Calculated properties

Within MACE-MPA-0 (machine-learned potential), CsNO2 [Imm2] (remark: doubtful: it relaxed to a cell whose proportions differ from the given one's by over 8%) is found to have a lowest q = 0 optical phonon frequency ν_opt (minus sign if imaginary) of 80.17 1/cm.
Within r2SCAN+D3(BJ)-ATM, GaAlSe3 [Cc] is found to have a V/N of 25 Å3/atom.